Formula & Symmetry & Method & Bulk modulus [GPa] & experimental value \\
\hline
monoclinic Nb1 Te4 Zr1 & C2/m, No. 12 & r²SCAN & 21 & - \\
Ba2LaBiO6 & C2/m & r2SCAN+rVV10 & 119 & - \\
triclinic K4 Ni3 O6 & P1, No. 1 & r2SCAN+U & 42 & - \\
Gd2NiAs2 & P63/mmc & GGA-PBEsol & 99 & - \\
monoclinic Al2 Ge1 Mn3 & C2/m, No. 12 & r²SCAN & 104 & - \\
tetragonal Al3 Co2 & I4/mmm, No. 139 & r²SCAN & 161 & - \\
rhombohedral Ba1 Cu2 Ge1 & R-3m, No. 166 & r²SCAN & 59 & - \\
Cu2MgGeSe4 & I-42m & r2SCAN+rVV10 & 66 & - \\
α-sodium ferrite & R-3m, No. 166 & r2SCAN+U & 128 & - \\
Mg2Sn3O8 & P4332 & r²SCAN & 110 & - \\
CaZnF4 & I41/a & r²SCAN & 78 & - \\
hexagonal P1 Sn3 Zr5 & P6₃/mcm, No. 193 & r²SCAN & 117 & - \\
monoclinic Cu2 Ni1 O4 & C2/c, No. 15 & r2SCAN+U & 147 & - \\
Na3Y3(BO3)4 & P63mc & r2SCAN+rVV10 & 82 & - \\
triclinic Ba1 Ga2 Se6 Si1 & P1, No. 1 & r2SCAN+rVV10 & 35 & - \\
aragonite-type lanthanum orthoborate & - & r²SCAN & 113 & - \\
monoclinic Cu1 P3 Si2 & Cc, No. 9 & r2SCAN+rVV10 & 108 & - \\
orthorhombic stannic sulfide & Fdd2, No. 43 & r²SCAN & 11 & SnS2 (berndtite, P-3m1): bulk modulus = 29 GPa (single crystal, isothermal, linear P-V fit to 5 GPa, static compression) \\
trigonal O15 Sr5 Ta4 & P-3c1, No. 165 & r²SCAN & 138 & - \\
orthorhombic Co1 Si1 V1 & Pnma, No. 62 & r²SCAN & 194 & - \\
orthorhombic Ca2 O4 Zr1 & Pbam, No. 55 & r²SCAN & 134 & - \\
BaPdGa & P213 & r²SCAN & 49 & - \\
rhombohedral As3 Na1 Zn4 & R-3m, No. 166 & r2SCAN+rVV10 & 52 & - \\
MgAg5 & Cmmm & r²SCAN & 93 & - \\